DFT results

Y4LaIn3O12 (P-1) by evGW0@r2SCAN -> calculated smallest direct gap 4.807 eV